Computed values

a-InGaZnO (In:Ga:Zn = 3:1:1), O atom (of a hydroxyl; neighbours In at 2.21 Å (which has 6 O), In at 2.23 Å (6 O), In at 2.29 Å (6 O); H at 0.972 Å; 0.97 Å from the defect) at interstitial H (charge +1; as a hydroxyl; nearest metals In at 2.6 Å, In at 2.6 Å, In at 2.6 Å, Ga at 2.7 Å and In at 2.8 Å), smeared by 1 eV, energy axis anchored to the peak position measured for ZnO; r2SCAN with a full core hole (remark: such values missed their lab check; a learned potential made the glass; includes a lasting rearrangement of the glass); photon energy at which the O K-edge absorption cross section first reaches 0.25 Mb: 533.64 eV; center of gravity of the O K-edge absorption from 528 to 548 eV: 539.04 eV; O K-edge XANES peak energy (peak 1 of 2): 535.9 eV; position of the 2nd of 2 oxygen K-edge absorption peaks: 540.6 eV
low-density non-crystalline InGaZnO4 (mass density 5.53 g/cm³), O atom (neighbours Ga at 1.81 Å (which has 4 O), In at 2.11 Å (6 O), In at 2.34 Å (5 O); 3.36 Å from the defect) at an O vacancy (charge +2; the missing O was bonded to 1 Ga and 2 Zn; nearest metals Zn at 2.3 Å, Ga at 2.3 Å, Ga at 3.0 Å, Zn at 3.2 Å and Ga at 3.8 Å), smeared by 1 eV, energy axis anchored to the peak position measured for ZnO; r2SCAN with half a core hole (remark: such values missed their lab check; a learned potential made the glass; includes a lasting rearrangement of the glass); photon energy at which the O K-edge absorption cross section first reaches 0.25 Mb: 531.52 eV; center of gravity of the O K-edge absorption from 528 to 548 eV: 538.50 eV; O K-edge XANES peak energy (peak 1 of 3): 533.4 eV; position of the 2nd of 3 oxygen K-edge absorption peaks: 537.5 eV; O K-edge photoabsorption peak location (no. 3 of 3): 543.6 eV
a-InGaZnO (In:Ga:Zn = 2:3:1), O atom (neighbours Ga at 1.88 Å (which has 4 O), In at 2.05 Å (5 O), In at 2.36 Å (7 O), In at 2.44 Å (6 O); 2.31 Å from the defect) at an O vacancy (charge +2; the missing O was bonded to 3 In and 1 Ga; nearest metals In at 2.4 Å, In at 2.4 Å, In at 2.5 Å, Ga at 2.6 Å and Ga at 2.6 Å), smeared by 1 eV, energy axis anchored to the peak position measured for ZnO; LAK with a full core hole on r2SCAN geometries (remark: such values missed their lab check; a learned potential made the glass; includes a lasting rearrangement of the glass); photon energy at which the O K-edge absorption cross section first reaches 0.25 Mb: 531.80 eV; center of gravity of the O K-edge absorption from 528 to 548 eV: 538.39 eV; O K-edge XANES peak energy (peak 1 of 4): 533.6 eV; position of the 2nd of 4 oxygen K-edge absorption peaks: 536.4 eV; O K-edge photoabsorption peak location (no. 3 of 4): 539.0 eV; E_peak (O K-edge XAS, peak 4 of 4): 543.8 eV
amorphous ternary oxide containing indium and zinc in a mole ratio of 2 to 1, O atom (of a hydroxyl; neighbours In at 2.08 Å (which has 5 O), In at 2.10 Å (5 O); H at 0.997 Å; 1.0 Å from the defect) at interstitial H (charge +1; as a hydroxyl; nearest metals Zn at 2.5 Å, In at 2.6 Å, In at 2.7 Å, In at 3.1 Å and Zn at 3.1 Å), smeared by 1 eV, energy axis anchored to the peak position measured for ZnO; r2SCAN with half a core hole (remark: such values missed their lab check; a learned potential made the glass; includes a lasting rearrangement of the glass); photon energy at which the O K-edge absorption cross section first reaches 0.25 Mb: 532.27 eV; center of gravity of the O K-edge absorption from 528 to 548 eV: 540.14 eV; O K-edge XANES peak energy (peak 1 of 2): 533.9 eV; position of the 2nd of 2 oxygen K-edge absorption peaks: 541.2 eV
amorphous Ga-Zn oxide (Ga:Zn = 1:1), O atom (neighbours Ga at 1.85 Å (which has 4 O), Ga at 1.91 Å (4 O), Zn at 2.11 Å (4 O); 1.55 Å from the defect) at an O vacancy (charge +2; the missing O was bonded to 2 Ga and 2 Zn; nearest metals Ga at 1.8 Å, Ga at 2.0 Å, Zn at 2.1 Å, Zn at 2.6 Å and Zn at 3.4 Å), 1 eV broadening, energy scale calibrated to ZnO's measured peak; r2SCAN with a full core hole (remark: such values missed their lab check; a learned potential made the glass); photon energy at which the O K-edge absorption cross section first reaches 0.25 Mb: 532.47 eV; center of gravity of the O K-edge absorption from 528 to 548 eV: 538.37 eV; O K-edge XANES peak energy (peak 1 of 3): 534.1 eV; position of the 2nd of 3 oxygen K-edge absorption peaks: 542.0 eV; O K-edge photoabsorption peak location (no. 3 of 3): 546.3 eV
amorphous Ga-Zn oxide (Ga:Zn = 2:1), O atom (neighbours Ga at 1.79 Å (which has 4 O), Ga at 1.82 Å (4 O), Zn at 2.10 Å (5 O); 3.01 Å from the defect) at an O vacancy (charge +2; the missing O was bonded to 3 Ga; nearest metals Ga at 2.0 Å, Ga at 2.5 Å, Ga at 3.1 Å, Ga at 3.5 Å and Ga at 3.5 Å), 1 eV broadening, energy scale calibrated to ZnO's measured peak; r2SCAN with half a core hole (remark: such values missed their lab check; a learned potential made the glass); photon energy at which the O K-edge absorption cross section first reaches 0.25 Mb: 532.42 eV; center of gravity of the O K-edge absorption from 528 to 548 eV: 539.09 eV; O K-edge XANES peak energy (peak 1 of 3): 535.8 eV; position of the 2nd of 3 oxygen K-edge absorption peaks: 539.5 eV; O K-edge photoabsorption peak location (no. 3 of 3): 544.8 eV
amorphous ternary oxide containing gallium and zinc in a mole ratio of 5 to 1, O atom (neighbours Ga at 1.87 Å (which has 4 O), Ga at 1.88 Å (5 O), Ga at 1.89 Å (4 O); 2.45 Å from the defect) at an O vacancy (charge 0; the missing O was bonded to 2 Ga and 1 Zn; nearest metals Ga at 1.3 Å, Zn at 1.8 Å, Ga at 2.4 Å, Ga at 2.9 Å and Zn at 3.5 Å), smeared by 1 eV, energy axis anchored to the peak position measured for ZnO; r2SCAN with a full core hole (remark: such values missed their lab check; a learned potential made the glass); photon energy at which the O K-edge absorption cross section first reaches 0.25 Mb: 532.97 eV; center of gravity of the O K-edge absorption from 528 to 548 eV: 538.81 eV; O K-edge XANES peak energy (peak 1 of 2): 535.0 eV; position of the 2nd of 2 oxygen K-edge absorption peaks: 539.0 eV
amorphous ternary oxide containing gallium and zinc in a mole ratio of 1 to 2, O atom (neighbours Zn at 1.89 Å (which has 2 O), Zn at 1.92 Å (4 O), Zn at 1.95 Å (4 O); 2.8 Å from the defect) at an O vacancy (charge 0; the missing O was bonded to 4 Zn; nearest metals Zn at 1.4 Å, Zn at 1.4 Å, Zn at 1.7 Å, Zn at 3.1 Å and Zn at 3.4 Å), smeared by 1 eV, energy axis anchored to the peak position measured for ZnO; LAK with a full core hole on r2SCAN geometries (remark: such values missed their lab check; a learned potential made the glass); photon energy at which the O K-edge absorption cross section first reaches 0.25 Mb: 531.07 eV; center of gravity of the O K-edge absorption from 528 to 548 eV: 538.41 eV; O K-edge XANES peak energy (peak 1 of 3): 533.6 eV; position of the 2nd of 3 oxygen K-edge absorption peaks: 536.1 eV; O K-edge photoabsorption peak location (no. 3 of 3): 539.9 eV
a-InGaZnO (In:Ga:Zn = 3:2:1), O atom (neighbours Zn at 2.08 Å (which has 4 O), In at 2.15 Å (6 O), In at 2.18 Å (6 O), In at 2.23 Å (6 O); 2.7 Å from the defect) at an O vacancy (charge +2; the missing O was bonded to 1 Ga and 3 Zn; nearest metals Zn at 2.4 Å, Zn at 2.5 Å, Zn at 2.6 Å, Ga at 2.7 Å and In at 3.1 Å), smeared by 1 eV, energy axis anchored to the peak position measured for ZnO; r2SCAN with a full core hole (remark: such values missed their lab check; a learned potential made the glass); photon energy at which the O K-edge absorption cross section first reaches 0.25 Mb: 531.60 eV; center of gravity of the O K-edge absorption from 528 to 548 eV: 538.15 eV; O K-edge XANES peak energy (peak 1 of 3): 533.0 eV; position of the 2nd of 3 oxygen K-edge absorption peaks: 535.1 eV; O K-edge photoabsorption peak location (no. 3 of 3): 537.4 eV
amorphous ternary oxide containing indium and gallium in a mole ratio of 1 to 2, O atom (of a hydroxyl; neighbours In at 2.16 Å (which has 6 O), In at 2.20 Å (5 O), Ga at 2.26 Å (6 O); H at 0.989 Å; 0.99 Å from the defect) at interstitial H (charge +1; as a hydroxyl; nearest metals Ga at 2.3 Å, In at 2.5 Å, In at 2.5 Å, Ga at 2.7 Å and Ga at 2.9 Å), smeared by 1 eV, energy axis anchored to the peak position measured for ZnO; r2SCAN with a full core hole (remark: such values missed their lab check; a learned potential made the glass); photon energy at which the O K-edge absorption cross section first reaches 0.25 Mb: 533.31 eV; center of gravity of the O K-edge absorption from 528 to 548 eV: 539.35 eV; O K-edge XANES peak energy (peak 1 of 2): 537.4 eV; position of the 2nd of 2 oxygen K-edge absorption peaks: 540.1 eV
a-InGaZnO (In:Ga:Zn = 10:1:1), O atom (neighbours Ga at 1.85 Å (which has 4 O), Zn at 2.07 Å (5 O), In at 2.12 Å (4 O); 3.01 Å from the defect) at an O vacancy (charge 0; the missing O was bonded to 3 In and 1 Ga; nearest metals Ga at 1.7 Å, In at 1.9 Å, In at 2.4 Å, In at 2.9 Å and In at 3.5 Å), smeared by 1 eV, energy axis anchored to the peak position measured for ZnO; r2SCAN with a full core hole (remark: such values missed their lab check; a learned potential made the glass); photon energy at which the O K-edge absorption cross section first reaches 0.25 Mb: 531.48 eV; center of gravity of the O K-edge absorption from 528 to 548 eV: 538.46 eV; O K-edge XANES peak energy (peak 1 of 4): 533.2 eV; position of the 2nd of 4 oxygen K-edge absorption peaks: 534.9 eV; O K-edge photoabsorption peak location (no. 3 of 4): 537.1 eV; E_peak (O K-edge XAS, peak 4 of 4): 544.9 eV
amorphous In-Ga-Zn oxide (In:Ga:Zn = 1:1:2), random O atom, defect-free; r2SCAN with half a core hole (remark: such values missed their lab check; a learned potential made the glass); photon energy at which the O K-edge cross-section first reaches 0.25 Mb, averaged over the 3 sites bonded to 1 Ga and 3 Zn (1 eV broadening, calibrated to the measured ZnO peak): 532.50 eV; site-averaged O K-edge XANES onset energy (5 sites with 2 In, 1 Ga, and 1 Zn nearest neighbors, 0.25 Mb cross-section criterion, 1 eV broadening, energy scale aligned with the measured ZnO peak): 532.10 eV; photon energy at which the O K-edge cross-section first reaches 0.25 Mb, averaged over the 6 sites bonded to 2 In and 2 Zn (1 eV broadening, calibrated to the measured ZnO peak): 531.54 eV; photon energy at which the O K-edge cross-section first reaches 0.25 Mb, averaged over the 3 sites bonded to 3 In and 1 Zn (1 eV broadening, calibrated to the measured ZnO peak): 531.36 eV; site-averaged O K-edge XANES onset energy (7 sites with 1 In, 1 Ga, and 1 Zn nearest neighbors, 0.25 Mb cross-section criterion, 1 eV broadening, energy scale aligned with the measured ZnO peak): 531.93 eV; site-averaged O K-edge XANES onset energy (6 sites with 1 In, 1 Ga, and 2 Zn nearest neighbors, 0.25 Mb cross-section criterion, 1 eV broadening, energy scale aligned with the measured ZnO peak): 532.18 eV
amorphous ternary oxide containing indium and gallium in a mole ratio of 1 to 5, O atom (neighbours Ga at 1.75 Å (which has 4 O), Ga at 1.76 Å (4 O); 1.56 Å from the defect) at an O vacancy (charge +2; the missing O was bonded to 2 Ga; nearest metals Ga at 2.7 Å, Ga at 2.7 Å, Ga at 2.9 Å, Ga at 2.9 Å and Ga at 3.4 Å), smeared by 1 eV, energy axis anchored to the peak position measured for ZnO; r2SCAN with a full core hole (remark: such values missed their lab check; a learned potential made the glass; includes a lasting rearrangement of the glass); photon energy at which the O K-edge absorption cross section first reaches 0.25 Mb: 531.44 eV; center of gravity of the O K-edge absorption from 528 to 548 eV: 538.71 eV; O K-edge XANES peak energy (peak 1 of 4): 533.5 eV; position of the 2nd of 4 oxygen K-edge absorption peaks: 536.8 eV; O K-edge photoabsorption peak location (no. 3 of 4): 544.6 eV; E_peak (O K-edge XAS, peak 4 of 4): 547.4 eV
a-InGaZnO (In:Ga:Zn = 2:1:3), O atom (of a hydroxyl; neighbours Zn at 1.97 Å (which has 4 O), Zn at 1.97 Å (4 O), Zn at 2.10 Å (4 O); H at 0.986 Å; 0.99 Å from the defect) at interstitial H (charge +1; as a hydroxyl; nearest metals Zn at 2.4 Å, Zn at 2.5 Å, Zn at 2.6 Å, Ga at 2.9 Å and Zn at 3.2 Å), smeared by 1 eV, energy axis anchored to the peak position measured for ZnO; LAK with a full core hole on r2SCAN geometries (remark: such values missed their lab check; a learned potential made the glass; includes a lasting rearrangement of the glass); photon energy at which the O K-edge absorption cross section first reaches 0.25 Mb: 534.14 eV; center of gravity of the O K-edge absorption from 528 to 548 eV: 539.45 eV; oxygen K-shell absorption peak energy Ep (only peak): 537.1 eV